{"compound": "Rb3Tl3ZnF8 (rubidium thallium zinc fluoride)", "space_group": "R-3m", "method": "r²SCAN", "formation energy [eV atom⁻¹]": -2.40}
{"compound": "Pd6PtBi2", "space_group": "C2/m", "method": "r²SCAN", "formation energy [eV atom⁻¹]": -0.18}
{"compound": "intermetallic Ba2MgAg4In3", "space_group": "P-4m2", "method": "r²SCAN", "formation energy [eV atom⁻¹]": -0.32}
{"compound": "Fe2RuI8", "space_group": "C2/m", "method": "r2SCAN+U+rVV10", "formation energy [eV atom⁻¹]": -0.19}
{"compound": "La4BiSbAs2", "space_group": "P2/m", "method": "r2SCAN+rVV10", "formation energy [eV atom⁻¹]": -1.60}
{"compound": "Sr12Ga6Al", "space_group": "Im-3", "method": "r²SCAN", "formation energy [eV atom⁻¹]": -0.26}
{"compound": "intermetallic Ba3Ni2Al2", "space_group": "Pbcm", "method": "r²SCAN", "formation energy [eV atom⁻¹]": -0.09}
{"compound": "LaAgTe2 (lanthanum silver telluride)", "space_group": "P-421m", "method": "r2SCAN+rVV10", "formation energy [eV atom⁻¹]": -1.15}
{"compound": "Li2Fe2Cl7", "space_group": "C2/m", "method": "r2SCAN+U+rVV10", "formation energy [eV atom⁻¹]": -1.33}
{"compound": "RuNb3(PO4)6", "space_group": "R3", "method": "r²SCAN", "formation energy [eV atom⁻¹]": -2.45}
{"compound": "intermetallic Cs2KBi", "space_group": "P63/mmc", "method": "r2SCAN+rVV10", "formation energy [eV atom⁻¹]": -0.53}
{"compound": "Cu2AsO4", "space_group": "P-1", "method": "r²SCAN", "formation energy [eV atom⁻¹]": -0.97}
{"compound": "NaTlMnCl5 (sodium thallium manganese chloride)", "space_group": "C2/c", "method": "r2SCAN+U+rVV10", "formation energy [eV atom⁻¹]": -1.35}
{"compound": "intermetallic Fe6Pd12Zn", "space_group": "R-3", "method": "r²SCAN", "formation energy [eV atom⁻¹]": -0.16}
{"compound": "SrGaF6 (strontium gallium fluoride)", "space_group": "Fm-3m", "method": "r²SCAN", "formation energy [eV atom⁻¹]": -2.89}
{"compound": "MgNi6Si4 (magnesium nickel silicide)", "space_group": "P-6m2", "method": "r²SCAN", "formation energy [eV atom⁻¹]": -0.48}
{"compound": "La2IrTe", "space_group": "R3m", "method": "r2SCAN+rVV10", "formation energy [eV atom⁻¹]": -1.24}
{"compound": "cobalt monogermanide (CoGe)", "space_group": "P6/mmm", "method": "r²SCAN", "formation energy [eV atom⁻¹]": -0.06}
{"compound": "intermetallic Ba5SrPd", "space_group": "Immm", "method": "r²SCAN", "formation energy [eV atom⁻¹]": -0.17}
{"compound": "LiVSi2O6", "space_group": "P21/c", "method": "r2SCAN+U", "formation energy [eV atom⁻¹]": -2.90}
{"compound": "Sr2MgAg3As4 (strontium magnesium silver arsenide)", "space_group": "P-4m2", "method": "r²SCAN", "formation energy [eV atom⁻¹]": -0.64}
{"compound": "K2LaAcS4 (potassium lanthanum actinium sulfide)", "space_group": "P2/m", "method": "r2SCAN+rVV10", "formation energy [eV atom⁻¹]": -2.19}
{"compound": "Zr4NiCu", "space_group": "I422", "method": "r²SCAN", "formation energy [eV atom⁻¹]": -0.20}
{"compound": "intermetallic Hf4CuAg", "space_group": "P4/mmm", "method": "r²SCAN", "formation energy [eV atom⁻¹]": -0.13}